Calculated properties

| Crystal | Space group | System | Functional | Remark | Result |
|---|---|---|---|---|---|
| intermetallic Sr₃Pt₄Zn₄ | No. 217 | - | DFT-PBEsol | - | DOS within ~0.4 eV of E_F 0.368 states/eV per atom; Voigt–Reuss–Hill shear modulus 22.42 GPa; isotropic Young's modulus in the Voigt–Reuss–Hill (VRH) scheme 61.43 GPa; C11 123.3 GPa; C12 56.59 GPa; C44 17.09 GPa |
| MgLaSn | I4/mmm | neutral La vacancy, 30-atom cell | DFT-HSE06 | doubtful: the average over energy may be far from the value at the Fermi level itself, and can even change the other way | DOS within ~0.4 eV of E_F 0.420 states/eV per atom |
| Ti2CdC | P63/mmc | neutral O interstitial, 32-atom cell | r2SCAN+rVV10 | - | DOS within ~0.4 eV of E_F 0.555 states/eV per atom |
| 1T-NbS2 | P-3m1 | - | DFT (LDA) | - | DOS within ~0.4 eV of E_F 0.532 states/eV per atom |
| Co₂₁B₆Sn₂ | No. 225 | substitutional Pt on the Co site (Pt_Co) (12-fold site), 1 in 21 | BEEF-vdW | - | DOS within ~0.4 eV of E_F 1.108 states/eV per atom; spin polarization ratio near the Fermi energy -39.26 %; total spin moment per cell 17.98 μB; maximum local spin moment 1.180 μB |
| Ge₆C | No. 160 | neutral Ge monovacancy (V_Ge) (site 2 of 12), 42-atom cell | optB88-vdW | - | DOS within ~0.4 eV of E_F 0.191 states/eV per atom |
| NiSnTe4 | P2/m | neutral Te vacancy (next to 2 Ni), 24-atom cell | GAM | - | DOS within ~0.4 eV of E_F 0.523 states/eV per atom |
| intermetallic MgYbGa₄ | No. 187 | - | DFT-HSE06 | doubtful | DOS within ~0.4 eV of E_F 0.161 states/eV per atom |
| lead tin mercury telluride (PbSn₂HgTe₄) | No. 10 | substitutional In on the Sn site (In_Sn) (site 2 of 2), 25% In | DFT-r2SCAN | - | DOS within ~0.4 eV of E_F 0.364 states/eV per atom |
| Cu₂SiTe₄ | No. 121 | - | DFT-PBEsol | - | DOS within ~0.4 eV of E_F 0.564 states/eV per atom; Voigt–Reuss–Hill shear modulus 9.80 GPa; isotropic Young's modulus in the Voigt–Reuss–Hill (VRH) scheme 27.08 GPa; C11 42.12 GPa; C12 33.42 GPa; C13 35.08 GPa |
| Mg3YPd4 | P4/mmm | - | DFT-r2SCAN | - | DOS within ~0.4 eV of E_F 0.371 states/eV per atom |
| LuFe4Al8 | I4/mmm | neutral C interstitial, 26-atom cell | vdW-DF2 | - | DOS within ~0.4 eV of E_F 0.558 states/eV per atom; spin polarization ratio near the Fermi energy -16.76 %; total spin moment per cell 7.815 μB; maximum local spin moment 1.202 μB |
| yttrium copper silicide (YCuSi) | No. 194 | - | r2SCAN+D3(BJ)-ATM | - | DOS within ~0.4 eV of E_F 0.403 states/eV per atom |
| Cr3Si | Pm-3n | Fe substituting for Si, 12.5% Fe | optB88-vdW | - | DOS within ~0.4 eV of E_F 0.784 states/eV per atom; spin polarization ratio near the Fermi energy -3.12 %; total spin moment per cell 2.084 μB; maximum local spin moment 1.514 μB |
| MgCu2-type YbPt₂ | - | substitutional Au on the Pt site (Au_Pt), 1 in 16 | DFT-r2SCAN | doubtful | DOS within ~0.4 eV of E_F 4.499 states/eV per atom |
| magnesium lanthanum palladium arsenide (MgLa₂Pd₃As₄) | No. 21 | - | vdW-DF2 | doubtful: it relaxed to a cell whose proportions differ from the given one's by over 8% | DOS within ~0.4 eV of E_F 0.367 states/eV per atom |
| intermetallic Ba₂Zn₄In₃Sn | No. 115 | substitutional Au on the Zn site (Au_Zn) (site 2 of 3), 1 in 16 | WC | - | DOS within ~0.4 eV of E_F 0.420 states/eV per atom |
| Ru₃GeSi₂ | No. 123 | - | revTPSS | - | DOS within ~0.4 eV of E_F 0.164 states/eV per atom |
| radium platinum bismuth oxide (RaPtBiO₆) | No. 149 | neutral O monovacancy (V_O), 27-atom cell | r2SCAN+rVV10 | - | DOS within ~0.4 eV of E_F 0.517 states/eV per atom |
| intermetallic BaRhPdBi₂ | No. 2 | - | WC | - | DOS within ~0.4 eV of E_F 0.607 states/eV per atom |
| CaCo₂SiP | No. 107 | substitutional Fe on the Co site (Fe_Co), 1 in 10 | HISS | - | DOS within ~0.4 eV of E_F 0.210 states/eV per atom |
| CaAuAl | P4/nmm | - | r2SCAN+SOC | - | DOS within ~0.4 eV of E_F 0.436 states/eV per atom |
| Y8As4PSe3 | R-3m | neutral P-on-As antisite (site 1 of 2), 32-atom cell | DFT-PBEsol | - | DOS within ~0.4 eV of E_F 0.285 states/eV per atom |
| tin germanide (SnGe₂) | No. 8 | substitutional In on the Sn site (In_Sn) (next to 1 Ge and 3 Sn), 1 in 12 | DFT-HSE06 | doubtful: the average over energy may be far from the value at the Fermi level itself, and can even change the other way | DOS within ~0.4 eV of E_F 0.069 states/eV per atom |
| vanadium cobalt silicide (VCo₂Si₃) | No. 160 | - | DFT-PBEsol | - | DOS within ~0.4 eV of E_F 0.494 states/eV per atom |
| sodium titanium aluminum nitride (NaTi₇Al₄N₄) | No. 39 | far pair | BLYP | - | DOS within ~0.4 eV of E_F 0.436 states/eV per atom |
| Sr2Cu4SnGe3 | P-4m2 | neutral Cu-on-Sn antisite, 40-atom cell | DFT-PBEsol | - | DOS within ~0.4 eV of E_F 0.408 states/eV per atom |
| intermetallic Sr₂Al₃Sn | No. 166 | substitutional Ca on the Sr site (Ca_Sr), 1 in 8 | optB88-vdW | - | DOS within ~0.4 eV of E_F 0.422 states/eV per atom |
| intermetallic Pt₂Al | No. 62 | substitutional Sn on the Pt site (Sn_Pt) (site 1 of 2), 1 in 16 | DFT-HSE06 | - | DOS within ~0.4 eV of E_F 0.221 states/eV per atom |
| Ru4Rh5 | I4/mmm | Pd substituting for Rh (next to 8 Rh and 4 Ru), 1 in 15 | optB88-vdW | - | DOS within ~0.4 eV of E_F 1.018 states/eV per atom |
| Zr6RuIn2 | P-62m | - | DFT-PBEsol | - | DOS within ~0.4 eV of E_F 1.101 states/eV per atom; Voigt–Reuss–Hill shear modulus 43.56 GPa; isotropic Young's modulus in the Voigt–Reuss–Hill (VRH) scheme 115.5 GPa; C11 170.7 GPa; C12 92.88 GPa; C13 77.05 GPa |
| intermetallic HfZrMoRh | No. 99 | neutral Mo monovacancy (V_Mo), 32-atom cell | r2SCAN+SOC | - | DOS within ~0.4 eV of E_F 0.837 states/eV per atom |